First-principles data

- α-aluminum(III) oxide in R-3c, rhombohedral, C–O complex (C_Al–O_i), charge +2, spin 1/2, about C1 symmetry, nucleus: Al with 6 O at 1.82 to 2.00 Å, 1.92 Å from the atom with the most spin: PBEsol on HSE06 geometries (remark: the sign means little, as η is near 1) ²⁷Al nuclear quadrupole coupling constant (NQCC) -4.03 MHz
- wurtzite aluminium nitride, N-on-Al antisite defect (N_Al), charge +3, spin 1/2, about Cs symmetry, nucleus: Al with 4 N at 1.88 to 1.90 Å, 4.6 Å from the atom with the most spin, mean of 2 alike: HSE06 ²⁷Al nuclear quadrupole coupling constant (NQCC) 2.01 MHz, asymmetry parameter η 0.66, local spin population from Voronoi analysis 0.004 electrons, s-orbital spin population in the atom's PAW sphere 0.001 electrons, l = 1 component of the spin population in the atom's PAW sphere 0.002 electrons, d-orbital spin population in the atom's PAW sphere 0.001 electrons